formula & symmetry & method & result \\
\hline
Cr23C6-type Co$_{23}$B$_6$ & - & DFT (r2SCAN) & logarithmic volume derivative of the magnetic moment 0.88; bulk modulus (K) 235 GPa \\
tetragonal Ti$_3$IrO & I4/mcm & DFT (r2SCAN) & ⟨q$_{Bader}$⟩(Ti) 1.42 e; ⟨q$_{Bader}$⟩(Ir) -2.74 e; ⟨q$_{Bader}$⟩(O) -1.51 e \\
tetragonal La$_2$Rh$_4$InSb$_3$ & P$\bar{4}$m2 & DFT (r2SCAN) & average volume per atom 22 A^3/atom \\
monoclinic Ti$_6$Pt$_5$Ga & C2/m & DFT (r2SCAN) & plasma frequency 3.20 eV; √⟨v_F²⟩ 3.21 ×10⁵ m/s; interconnect figure of merit ρλ 17.0 ×10⁻¹⁶ Ω m²; plasma frequency along the direction where it is lowest 2.65 eV; maximum plasma frequency 3.59 eV; resistivity scaling figure of merit ρλ for the best axis 13.9 ×10⁻¹⁶ Ω m² \\
monoclinic CuMgMn$_3$O$_8$ & C2/m & hybrid DFT (HSE06) & calculated bandgap energy 3.1 eV \\
monoclinic Li$_3$ScNp$_2$Se$_6$ & C2/m & DFT (r2SCAN) & magnetic moment 0.7 Bohr magnetons per atom \\
NiRhPt2 & P4/mmm & DFT (r2SCAN) & Re ε$_r$ at 633 nm wavelength -23; ε$_2$ at 633 nm 26 \\
TlSrUBr6 & P-31c & r²SCAN+U & electric field gradient V$_{zz}$ at Tl 1.35 ×10²¹ V/m²; (V$_{xx}$ − V$_{yy}$)/V$_{zz}$ at the Tl site 0.00; electric field gradient V$_{zz}$ at Sr 1.25 ×10²¹ V/m²; (V$_{xx}$ − V$_{yy}$)/V$_{zz}$ at the Sr site 0.00; magnitude of the Sr quadrupole coupling constant 9.22 MHz; frequency of the uppermost Sr NQR line 1.54 MHz \\
tetragonal SrLa$_2$YCo & P4/mmm & DFT (r2SCAN) & Re ε$_r$ at 633 nm wavelength 1.3; ε$_2$ at 633 nm 16 \\
orthorhombic Cu$_2$GeSiTe$_4$ & Fmm2 & r²SCAN+rVV10 & interband imaginary permittivity ε″ at 3 eV 13; interband imaginary permittivity ε″ at 5 eV 8.8 \\
triclinic C$_{10}$H$_{12}$INO$_6$S & P1 & r²SCAN+rVV10 & O–I nearest-neighbor distance 1.81 Å \\
tetragonal Sr$_2$CuCrO$_3$S & P4/nmm & DFT (r2SCAN) & mean atomic spin moment of chromium including its induced spin density 3 μ_B \\